Calculated properties

VSi2 (P6222), interstitial V by PBEsol + transition-state theory with r2SCAN vibrations (remark: the same calculation in r2SCAN missed its lab check on diffusion in compounds) → log10(D_defect,c / cm² s⁻¹) at 300 °C -13.1
a single Mn adatom on Cu(111) by RPBE (remark: the same calculation in r2SCAN+rVV10 missed its lab check on barriers) → surface migration energy by the hopping mechanism, easiest direction 0.027 eV
InGaZnO4 in the amorphous phase, O atom (bonded to 3 In and 1 Ga; to 2 In and 1 Ga without the defect; 3.98 Å from the defect) at an O vacancy (charge +2; the missing O was bonded to 1 Ga and 2 Zn; nearest metals Zn at 2.2 Å, Ga at 2.5 Å, Zn at 2.8 Å, Ga at 3.1 Å and Ga at 3.5 Å) by DFT (r2SCAN) (remark: not checked against measurements; a learned potential made the glass; without the cell's charged background, about 0.2 eV higher per unit of positive charge; with the core hole its sign may differ) → initial-state O 1s core-level binding energy shift relative to the O average in the defect-free film 0.24 eV, ΔEB(O 1s, initial state) with respect to the same site in the defect-free cell 0.31 eV
breakdown of RhH(PF3)2 already adsorbed on rhodium (111) into RhH(PF3)* and PF3* by harmonic transition-state theory on RPBE//rev-vdW-DF2 (remark: a ligand is bound by another atom than usual) → 300 °C reverse rate constant per site at unit coverages, log10(k/s⁻¹) 12.0
dissociation of SiI3N(C(CH3)(NCH(CH3)2))(CH(CH3)2)* into SiI2N(C(CH3)(NCH(CH3)2))(CH(CH3)2)* and I* on the Si-terminated CoSi2(111) surface by rev-vdW-DF2 (remark: this method missed its lab check; a lower, chelated state may have been missed) → activation barrier relative to the adsorbed reactant 0.29 eV
O vacancy with added N near the amorphous HfO2/amorphous InGaZn4O7 interface, a-InGaZn4O7 side of interface 1, d = 0.6 Å by TASK (remark: one site in one model; the glass itself may hold the carrier; the same calculation in HSE06 missed its lab check) → (+1/-1) charge transition level above the a-InGaZn4O7 VBM 0.73 eV
TiSi2 (Fddd), randomly placed interstitial H atoms, 2.9 for every 100 atomic sites of the perfect crystal by DFT-PBEsol → N(EF) 0.35 states/(eV atom)
oxygen vacancy near the a-Al2O3/a-InGaZn4O7 interface, 1.3 Å into the amorphous Al2O3 from interface 2, total charge +1, reaction: H in the O vacancy → the vacancy + H on a nearby anion by hybrid DFT (HSE06) (remark: one path at one site in one model; the products have a lower arrangement; not checked against measurements) → ETS − EFS 0.27 eV, reaction energy 1.53 eV
bare monoclinic ZrO2(-111), reaction Zr* + Hacac(g) → Zr(acac)* + H* (on O) at a top Zr atom (originally bonded to 6 O), 1.33 nm² cell by RPBE//r2SCAN+rVV10 (remark: not checked against measurements) → reaction energy ΔE for taking up the ligand -0.78 eV
gaseous NF2Br, name: bromodifluoroamine by binary-encounter-Bethe (BEB) theory on Hartree-Fock orbitals with an ωB97M-V threshold (remark: not checked against measurements) → electron-impact TICS at 100 eV 6.84 Å², electron-impact TICS at 200 eV 5.87 Å², electron-impact TICS at 500 eV 3.68 Å², electron-impact TICS at 1000 eV 2.30 Å²
interstitial H in amorphous In-Ga-Zn oxide (In:Ga:Zn = 10:1:1), 177-atom sample no. 7, Fermi level at the conduction band minimum, against ½H2 by HSE06 (relaxed in HSE06) (remark: a learned potential made the glass; not checked against measurements; includes a lasting rearrangement of the glass) → formation energy E_f at the most favorable site for OH with two neighboring trapped electrons at charge -1 -0.22 eV
layer of SiO2 on top of Si3N4, Si atom (bonded to 3 O at 1.60 to 1.66 Å and 1 N at 1.69 Å; 1.1 Å into the amorphous Si3N4 from the interface) in a stack by HSE06 ΔSCF (remark: atoms' shifts narrowly missed their lab check; one small model of the interface; the frozen core made Si's shifts 12% too large in test molecules) → Si 2p binding energy shift relative to the average inside the amorphous Si3N4 0.80 eV